First-principles data

* Mg2InSbO6 [R3], -1% uniaxial strain along [0001]: PET-OMAD-S (machine-learned potential) energy difference ΔE with respect to the unstrained lattice 0.697 meV atom⁻¹, uniaxial tensile stress (negative in compression) -1.988 GPa